We ran LAK on r2SCAN geometries on an O atom (bonded to 2 In and 2 Zn; 3.97 Å from the defect) at an O vacancy (charge 0; the missing O was bonded to 1 In and 2 Zn; nearest metals In at 1.2 Å, Zn at 2.3 Å, Zn at 2.4 Å, In at 3.0 Å and Zn at 3.1 Å) in amorphous 2:1:3 indium-gallium-zinc oxide (remark: such values missed their lab check; a learned potential made the glass; includes a lasting rearrangement of the glass) and found that its quadrupole coupling C_Q of ¹⁷O is 2.18 MHz.